DFT results

rev-vdW-DF2 predicts that the band of the antisymmetric Al-N stretch of N bonded to two Al and Mo (mixed with the skeletal bend at Mo bonded to Cl, N and two O; one mode per cell) at the reacting site after the step MoO2Cl2 → MoO2Cl* + Cl* on bare AlN(10-10) (supercell cross-section 0.9 nm²) (remark: the product may have lower forms) has an avg. bond length (stretching bonds) of 1.899 Å.
r²SCAN+rVV10 gives TiCl4 adsorbed on a full inhibitor layer of acetylacetone (enol) (bound by Hacac → C5H7O2* + ½ H2; 2.5 per nm²), less one molecule per cell, on pristine Ru(0001) (simulation cell cross-section 1.57 nm²) (remark: not checked against measurements) a molecular E_ads, negative for exothermic adsorption of -1.43 eV.
transition-state theory with Eckart tunneling on PW6B95-D3(BJ)//ωB97X-D3(BJ) predicts that the gas-phase reaction Si(CH3)2(N(CH3)2)2 + SiH(NH2)3 → SiH(CH3)2(N(CH3)2) + Si(NH2)3(N(CH3)2) (second reactant: a molecular model of a hydride on nitride; surface modeled: silicon nitride) (remark: not checked against measurements) has a log₁₀[k∞(100 °C)/(cm³ molec⁻¹ s⁻¹)] of -29.6, a log₁₀[k∞(200 °C)/(cm³ molec⁻¹ s⁻¹)] of -27.0, a log₁₀[k∞(300 °C)/(cm³ molec⁻¹ s⁻¹)] of -25.2 and a log₁₀[k∞(400 °C)/(cm³ molec⁻¹ s⁻¹)] of -24.0.
CCSD(T)//ωB97X-D3(BJ) predicts that H⁺ fragment ion production via e⁻ + AcOH → OAc + H⁺ + 2e⁻ in the gas phase (parent molecule: acetic acid) has a 0 K thermochemical threshold energy of 18.27 eV.
B2GP-PLYP-D3(BJ)//ωB97X-D3(BJ) gives the gas-phase dissociative electron attachment e⁻ + Me2NNH2 → NMe2⁻ + NH2 (parent molecule: 1,1-dimethylhydrazine) (remark: not checked against measurements) a 0 K thermochemical threshold energy of 2.03 eV.
ωB97M-V//ωB97X-D3(BJ) predicts that gaseous GaH(NHMe) (name: hydrido(methylamido)gallium) (remark: not checked against measurements) has an adiabatic electron affinity of 1.28 eV.
transition-state theory on HSE06-D3(BJ)//r²SCAN+rVV10 with a CCSD(T) cluster correction predicts that the reaction AsH3(g) → AsH2* + H* (dissociative adsorption) at the two atoms of one dimer (bare Si and bare Si) on Br/Si(001)-(2×1), Br-covered everywhere but the reaction site (periodic surface cell, 2.36 nm²) (remark: r2SCAN+rVV10 missed its lab check on barriers) has a log10 r (r in s⁻¹ per free site), from the gas phase at 1 Torr and 800 °C of 4.4, a log10 r (r in s⁻¹ per free site), from the gas phase at 1 Torr and 1000 °C of 4.1, a log10 k (s⁻¹) for barrier crossing from the adsorbed state, 400 °C of 7.9, a log10 k (s⁻¹) for barrier crossing from the adsorbed state, 600 °C of 9.0, a log10 k (s⁻¹) for barrier crossing from the adsorbed state, 800 °C of 9.7 and a log10 k (s⁻¹) for barrier crossing from the adsorbed state, 1000 °C of 10.2.
r²SCAN on r²SCAN+rVV10 geometries predicts that a C atom (in C6H18HfN3; bonded to 3 H and N; one of 6 alike) of the adsorbed product of the step N-H* + Hf(NMe2)4 → N-Hf(NMe2)3* + HNMe2 on amorphous Si3N4 with 4.3 NH2 and 4.3 NH per nm² (coverage 0.86 per nm²) (remark: one small patch, and a learned potential made the glass; the surface is metastable, as it has a lower form; the product may have lower forms) has a ground-state q_Bader(C) of 0.40 e, a final-state Bader charge of C, including the core-hole charge of -0.76 e, a ΔN_Bader of the adsorbate (core-hole state minus ground state, overestimates charge transfer) of 0.15 and an initial-state C 1s CLS range over like atoms (max − min) of 0.35 eV.
HSE06 on r²SCAN geometries predicts that an O atom (bonded to 1 In and 2 Ga at 1.82 to 2.14 Å) in amorphous In-Ga oxide (In:Ga = 1:1) (defect-free, quenched sample 3) (remark: such values missed their lab check; a learned potential made the glass) has a nuclear quadrupole coupling constant C_Q of ¹⁷O of 5.72 MHz.
r²SCAN predicts that silicon at the hafnium position next to silicon at the hafnium position in ordered Hf0.5Zr0.5O2 (space group No. 7) (polar orthorhombic phase, alternating Hf/Zr (001) layers, charge state 0) has a Bader partial charge q on one oxygen atom lying 3.2 Å from the defect center of -1.46 e, a Bader partial charge q on one oxygen atom lying 3.5 Å from the defect center of -1.30 e, a Bader partial charge q on one oxygen atom lying 3.6 Å from the defect center of -1.50 e, an O QTAIM charge (single atom, 3.7 Å from the defect centre, lower-valued of 2 site types there) of -1.41 e, a Bader charge on a single O atom at 3.7 Å from the defect centre, the higher of 2 distinct values there of -1.24 e and a Bader partial charge q on one hafnium atom lying 4.3 Å from the defect center of 2.64 e.
ωB97M-V/SMD//B3LYP-D4 gives the second transition state in the aqueous oxidation of the Si-Si bond of SiH2(OH)-Si(OH)3 (a cluster model of silicon) by HO2⁻ (3 further explicit waters, etchant at 1 mol/L, multistep oxidation; at this point: Si-O forms, Si-Si breaks, O-O breaks and H transfer) a Wiberg index of the scissile Si–Si bond to the leaving group of 0.70, an IAO-derived charge of the silicon center of 0.91 e and a leaving Si atom charge (IAO) of 1.46 e.
HSE06 (relaxed in HSE06) gives O-site Cl in amorphous In-Ga mixed oxide ([In]:[Ga] = 2:1) (site: O, original bonds: O–Ga 1.85 Å, O–Ga 1.87 Å, O–In 2.30 Å) (remark: a learned potential made the glass; not checked against measurements; one site in one model; may include the glass's own relaxation; includes a lasting rearrangement of the glass; the glass itself moved as HSE06 relaxed it) a trap depth Ec − Et (-/+) of -0.77 eV.
r²SCAN with HSE06 band edges predicts that the tantalum interstitial in GaAs (optimal growth conditions for doping, Ta at -0.51 eV on a chemical-potential scale where the pure element is 0) (remark: a lower state may be missing; not checked against measurements) has a formation energy (charge +2, Fermi level at VBM) of 3.04 eV, a formation energy (charge +1, Fermi level at VBM) of 3.85 eV, a formation energy (charge 0, Fermi level at VBM) of 5.05 eV, a formation energy (charge -1, Fermi level at VBM) of 6.73 eV and a defect formation energy at mid-gap of 4.39 eV.
GGA-PBEsol predicts that the tetragonal polymorph of Hf0.5Zr0.5O2 (P42/nmc) with cerium replacing 12.5% of the host cations (Hf14Zr14Ce4O64 SQS supercell, one configuration, matched to the polar phase's (111) plane at +2% biaxial strain, own lowest-energy orientation) (remark: not checked against measurements; the tetragonal cell is distorted, and is tetragonal only on average) has a smallest pseudocubic lattice constant of 5.131 Å, a pseudocubic lattice parameter bpc, with apc ≤ bpc ≤ cpc of 5.150 Å and a largest pseudocubic lattice parameter of 5.242 Å.
r²SCAN+rVV10 gives an O atom (in C6H21HfN3O4Ta; bonded to Ta and Hf) of the adsorbed product of the step Ta-O-H* + Hf(NMe2)4 → Ta-O-Hf(NMe2)3* + HNMe2 (earlier: TaCl5 binds at O-H and loses Cl as HCl, then H2O replaces the grafted group's Cl with OH, releasing HCl (four times)) on (101) face of alpha-cristobalite SiO2 carrying 4.9 hydroxyls per square nanometre as single silanols (θ = 0.61 nm⁻²) (remark: the product may have lower forms) an internuclear distance of the oxygen-tantalum bond of 1.83 Å, an internuclear distance of the oxygen-hafnium bond of 2.02 Å and a vertical distance above the highest heavy atom of the adsorbate-free surface of 2.6 Å.
RPBE//rev-vdW-DF2 predicts that the dissociation of adsorbed SiClI2 into adsorbed SiClI and I on the Ni/Si-terminated NiSi(111) surface has an activation energy from the adsorbed reactant of 0.11 eV.
RPBE//rev-vdW-DF2 gives C2H4* on the Si-terminated hexagonal MoSi2(10-11) surface (remark: the same calculation in rev-vdW-DF2 missed its lab check on binding energies) an adsorption free energy in the harmonic approximation at 200 °C and 10 Pa of 0.38 eV, an adsorption free energy in the harmonic approximation at 300 °C and 10 Pa of 0.64 eV and an adsorption free energy in the harmonic approximation at 400 °C and 10 Pa of 0.89 eV.
ωB97M-V/SMD//B3LYP-D4 with 12 explicit outer waters predicts that aqueous [Fe(C2H3N3)(H2O)5]³⁺ (octahedral, sextet, ligand bound by 1 ring N, protonated at ring N; ligand, in any protonation state: 1,2,4-triazole) has a total IAO charge on the outer water molecules of 0.84 e.
scalar-relativistic Hartree-Fock gives a two-atom system of uncharged V and Ge in free space (energies in the center-of-mass system, collision at zero impact parameter, lowest state found) (remark: not checked against measurements) a minimum interatomic separation R_min in a collision at 1 eV of 2.045 Å, a minimum interatomic separation R_min in a collision at 3 eV of 1.870 Å, a minimum interatomic separation R_min in a collision at 10 eV of 1.571 Å, a minimum interatomic separation R_min in a collision at 30 eV of 1.301 Å, a minimum interatomic separation R_min in a collision at 100 eV of 1.015 Å and a minimum interatomic separation R_min in a collision at 300 eV of 0.764 Å.
harmonic transition-state theory on optB88-vdW//rev-vdW-DF2 gives Ta(NH3)Cl* dissociation into TaCl* + NH3* on the nitrogen-terminated (10-11) surface of ε-TaN (remark: the same calculation in rev-vdW-DF2 missed its lab check on barriers) a log₁₀ of the forward rate constant kf (s⁻¹) at 200 °C of 7.1, a log₁₀ of the forward rate constant kf (s⁻¹) at 300 °C of 8.0, a log₁₀ of the forward rate constant kf (s⁻¹) at 400 °C of 8.7 and a base-10 logarithm of the per-site reverse rate constant in s⁻¹ at 300 °C and unit coverages of 4.4.
optB88-vdW//rev-vdW-DF2 predicts that Rh(CH2CHCH2)(CH2CHCH) adsorbed on Si-terminated MnP-type RhSi(011) (axes b < a < c) (remark: the same calculation in rev-vdW-DF2 missed its lab check; some starts fell apart, so it may be short-lived) has a formation energy (reference species: Rh(s), CH4(g), H2(g)) of 4.86 eV.
optB88-vdW//rev-vdW-DF2 predicts that MoF5* + B* → MoF4* + BF* on Mo(110) (23.2 B/nm² precoverage) (cell cross-section 1.12 nm^2) (remark: the same calculation in rev-vdW-DF2 missed its lab check on clean surfaces' barriers; a ligand has nearly left the adsorbed molecule; the barrier may be too high, as the path starts above the reactants' lowest state; only an estimate, as no saddle converged) has an energy barrier measured from the isolated adsorbed reactants of 1.34 eV.
r²SCAN + T-matrix and Boltzmann transport predicts that tin at the hafnium position in m-HfO2 (q = -2, w/o free-carrier scattering, directional avg.) (remark: this method missed its lab check on dopants that give free carriers; the defect's scattering is probably a little low; the host's anharmonic force constants fit less well than usual) has a phononic thermal conductivity at 300 K with 1 × 10¹⁷ defects per cubic centimeter of 13.0 W m-1 K-1, a lattice thermal conductivity κL (300 K, 1e18 defects/cm³) of 13.0 W m-1 K-1, a lattice thermal conductivity (LTC) with 1 × 10^19 defects/cm^3 at T = 300 K of 12.7 W m-1 K-1, a phonon thermal conductivity at 300 K and a defect density of 1 × 10²⁰ cm⁻³ of 10.8 W m-1 K-1 and a lattice thermal conductivity κL (300 K, 1e21 defects/cm³) of 5.77 W m-1 K-1.
scalar-relativistic ωB97M-V predicts that an isolated pair of neutral Pd and Lu atoms (lowest electronic state found, relative to the separate atoms) (remark: not checked against measurements) has an E_int at R = 0.8 Å of 625.4 eV, an E_int at R = 0.9 Å of 367.4 eV, an E_int at R = 1 Å of 220.1 eV, an E_int at R = 1.1 Å of 134.3 eV, an E_int at R = 1.2 Å of 82.84 eV and an E_int at R = 1.3 Å of 51.00 eV.